First-principles data

## theta-Al2O3 (space group C2/m), complex formed by oxygen-site nitrogen and a missing aluminum atom, charge -2, spin 1, on the Al site with 4 O at a mean 1.77 Å and the O site with 3 Al at a mean 1.83 Å, about Cs symmetry, nucleus: Al with 6 O at 1.81 to 2.08 Å, part of the defect, 6.33 Å from the atom with the most spin
HSE06 results
remark: the isotropic part lacks core polarization
²⁷Al Fermi contact coupling A_iso: 0.00 MHz
²⁷Al dipolar hyperfine coupling b (A∥ = a_iso + 2b): 0.07 MHz

## stepped Ag(100) surface with a single Au adatom at a close-packed step
transition-state theory on RPBE with r2SCAN+rVV10's prefactor results
remark: the same calculation in r2SCAN+rVV10 missed its lab check on barriers; the prefactor is assumed, and may be tenfold off
interlayer mass-transport rate per path, exchange mechanism, downward, at 25 °C: 24000 s⁻¹
interlayer mass-transport rate per path, exchange mechanism, downward, at 100 °C: 930000 s⁻¹
interlayer mass-transport rate per path, exchange mechanism, downward, at 250 °C: 6.1e+07 s⁻¹
interlayer mass-transport rate per path, exchange mechanism, downward, at 400 °C: 6.1e+08 s⁻¹

## bond scission in Si3H8* giving SiH3SiH2SiH2* + H* on Si-terminated tetragonal WSi2(112) after adsorption of an additional 9.6 Si atoms nm⁻², in-plane cell area 1.24 nm²
harmonic transition-state theory on RPBE//rev-vdW-DF2 results
log10 γ at 300 °C, γ = reaction probability per gas-surface collision: -13.2

## rutile TiO2 (space group P42/mnm), oxygen-site fluorine, total magnetic moment 0 μB for q = +1 and 1 μB for q = 0
HISS results
remark: depends on the cell's size; from an extrapolated curve; such values missed their lab check
relaxation energy in charge state 0, from the equilibrium geometry of charge state +1: 1.27 eV
Huang-Rhys parameter for charge state 0, from the relaxed geometry of charge state +1: 24

## GaP, gallium-site technetium, lowest-energy configuration for each charge state
r²SCAN results
remark: not checked against measurements
transition level ε(+/0) measured from the VBM: 0.07 eV
dε(+1/0)/dP, referenced to the VBM: -16 meV/GPa
pressure coefficient of EC − ε(+1/0): -3 meV/GPa

## ZnInGaO4 (space group R3m), Sr on In's site, ordered model, charge -1
r2SCAN + T-matrix results
remark: not checked against measurements; the defect's scattering is probably a little low; a charged defect's resonance can depend on the cell's size; the real, disordered material conducts heat much less well
frequency of the lowest phonon-scattering resonance, sharp or broad, determined from scattering phase shifts: 2.0 THz

## reactant complex (RC) of the gas-phase OAT reaction IrCl(CO)2 + N2O → IrOCl(CO)2 + N2, multiplicity: singlet
ωB97X-D3(BJ) results
N-O internuclear distance for the bond broken in going from reactants to products: 1.20 Å
Mayer bond order for the nitrogen–oxygen bond that undergoes cleavage in the reaction: 1.45
d(Ir–O) for the bond formed by the reaction: 2.25 Å
Mayer bond order (MBO) of the Ir–O bond created during the reaction: 0.20

## Ga2O3 in the amorphous state, Ga atom (bonded to 5 O; 3.90 Å from the defect) at an O vacancy holding one H (charge -1; as H on metal; the missing O was bonded to 3 Ga; nearest metals Ga at 1.6 Å, Ga at 1.9 Å, Ga at 2.1 Å, Ga at 3.2 Å and Ga at 3.4 Å)
r²SCAN results
remark: such values missed their lab check; a learned potential made the glass; metals trap two of the electrons
⁷¹Ga quadrupolar coupling constant C_Q: 14.0 MHz
asymmetry parameter η of the electric field gradient tensor: 0.39

## amorphous In-Ga-O with In:Ga = 1:5, O atom (bonded to 2 In and 1 Ga; 2.59 Å from the defect) at an O vacancy holding one H (charge -1; as H on metal; the missing O was bonded to 1 In and 2 Ga; nearest metals Ga at 1.3 Å, Ga at 2.0 Å, In at 2.2 Å, Ga at 3.5 Å and Ga at 3.6 Å)
r²SCAN results
remark: not checked against measurements; a learned potential made the glass; metals trap two of the electrons, and in HSE06 such forms are almost never as stable as charge +1; without the cell's charged background, about 0.2 eV higher per unit of positive charge; with the core hole its sign may differ
ΔEB(O 1s, initial state) with respect to the pristine-film O average: -0.18 eV
defect-induced initial-state shift in the O 1s binding energy of the same atom: -0.07 eV

## Si(100)-(2×1), with one Cl on each dimer atom, C atom (in C8H24N4Zr; bonded to 3 H and N; one of 8 alike) of reacted Zr(NMe2)4 (split into C6H18ClN3Zr (with Cl from the slab, with no bond to the surface) and C2H6N (on Si)), coverage 0.85 per nm²
PBEsol ΔSCF on r2SCAN+rVV10 geometries results
remark: not checked against measurements; other products may be lower
ΔBE C 1s vs. isolated Zr(NMe2)4 molecule (C bonded to 3 H and N, 8-atom average): 0.09 eV

## (101) surface of α-cristobalite SiO2 with 4.9 Q³ silanols/nm², band of the Hf-O stretch of O bonded to Hf and Sn (one mode per cell) at the reacting site after the step Sn-O-H* + HfCl4 → Sn-O-HfCl3* + HCl (earlier: SnCl4 binds at O-H and loses Cl as HCl, then H2O replaces the grafted group's Cl with OH, releasing HCl (three times)), in-plane cell area of 1.6 nm²
PBEsol results
remark: not checked against measurements; the product may have lower forms; less sure, as it couples to atoms that were held
IR intensity per cell with the field normal to the surface: 30 km/mol

## 4H-SiC (space group P63mc), complex formed by silicon-site germanium and a missing carbon atom, lowest-energy configuration for each charge state
r²SCAN results
remark: not checked against measurements
minimum principal component of the elastic dipole tensor, charge state +1, Fermi level at the valence band maximum (positive for expansion): -3.4 eV
intermediate principal component of the defect elastic dipole in charge state +1, Fermi energy at the valence-band maximum, positive for a defect that expands the host: -0.2 eV
most positive principal value of the elastic dipole tensor for charge state +1, Fermi level pinned at the VBM (positive for an expansive defect): 9.6 eV

## orthorhombic Pca2_1 Hf0.5Zr0.5O2 with La and Gd on 6.25% and 6.25% of the cation sites and compensating V_O on 3.12% of the O sites, zero external stress, random alloy modelled by one Hf14Zr14La2Gd2O62 SQS
r²SCAN results
remark: not checked against measurements
unit-cell dimension a: 5.298 Å
b-axis length: 5.112 Å
unit-cell dimension along the c axis: 5.168 Å

## clean rhodium (111) surface, ordered monolayer of the sulfonic acid C4H10O3S (R-SO3H → RSO3* + ½ H2, R = butyl), Γ = 4.02 molecules nm⁻², 1/cell
optB88-vdW on rev-vdW-DF2 geometries results
remark: this kind of calculation missed its lab check; such changes were mostly too negative; noisy by about 0.05 eV
WF shift vs. uncoated substrate: -2.67 eV

## aqueous cleavage of the Ge-Si bond of Ge(OH)2-Si on an edge of a ten-atom cage cut from silicon and capped with H, as on a (100) face, with Si elsewhere (a cluster model of SiGe) by OH⁻, 3 additional explicit water molecules, 1 M etchant, associative mechanism
ωB97M-V/SMD//B3LYP-D4 results
remark: this method missed its lab check; ωB97M-V's barriers for Ge and SiGe are far above those from measured etch rates
gas-phase electronic energy term in the Gibbs free energy barrier ΔG‡ at 25 °C: -109.1 kJ mol⁻¹
continuum solvation term of the activation Gibbs energy ΔG‡ at 25 °C: 116.8 kJ mol⁻¹
zero-point component ΔE_ZPE of the Gibbs activation energy at 25 °C: 0.3 kJ mol⁻¹
finite-temperature enthalpy correction to the Gibbs free energy barrier (without ZPVE) at 25 °C: -2.7 kJ mol⁻¹
entropy correction (-TΔS) to the Gibbs activation energy at 25 °C: 61.0 kJ mol⁻¹

## H_i close to the Si(001)–Si2N2O boundary, distance to interface 1 = 0.8 Å, in a-Si2N2O, CN(Si) = 1 at q = +1, CN(Si) = 1 at q = -1
TASK results
remark: one site in one model; includes a wider rearrangement of the stack; the same calculation in HSE06 missed its lab check
ε(+1/0) − E_VBM, Si: 0.47 eV
ε(0/-1) − E_VBM, Si: 0.62 eV